Simulation summary

- alpha-quartz silicon(IV) oxide [P3_221], Ge_Si–Mg_Si, net charge -2 e: r2SCAN meta-GGA QTAIM charge of a single Si atom 4.6 Å away from the defect centre 3.25 e, QTAIM charge of a single O atom 5.0 Å away from the defect centre -1.63 e
- non-crystalline InGaZnO4 formed by cooling at 3 kelvin per picosecond, In atom (neighbours O at 2.10, 2.11, 2.16, 2.19 and 2.25 Å; nearest metal Zn at 3.18 Å; 3.46 Å from the defect) at an O vacancy (charge +1; the missing O was bonded to 3 Ga; nearest metals Ga at 1.9 Å, Ga at 1.9 Å, Ga at 2.2 Å, Ga at 2.9 Å and Zn at 3.4 Å): LAK on r2SCAN geometries (remark: a learned potential made the glass; this form is never the stable one in HSE06) s contribution to the local spin moment in the PAW sphere -0.001 electrons, p-projected spin density integrated over the atomic PAW sphere -0.002 electrons, local d spin magnetization in the PAW sphere 0.000 electrons
- decomposition of surface-bound CCHCCHCH(C)O to surface-bound CCHCCCH(C)O and hydrogen adatom on Ru(10-15): r2SCAN+rVV10//rev-vdW-DF2 (remark: not checked against measurements) Δ_rE for separately adsorbed species -0.03 eV
- hydroxylated HfO2 (monoclinic) (-111), 2.3 terminal + 2.3 bridging OH/nm^2, reaction O-H* + Hf(OiPr)4 → O-Hf(OiPr)3* + iPrOH (first ligand exchange), 1.31 nm² slab cell: rev-vdW-DF2//r2SCAN+rVV10 (remark: r2SCAN+rVV10 missed its lab check on barriers) energy barrier measured from the adsorbed state 0.58 eV, transition state energy with respect to the isolated reactants -2.79 eV, activation energy of the reverse reaction starting from the adsorbed products 0.04 eV, overall energy barrier including desorption (largest rise from any state to a later one) 0.70 eV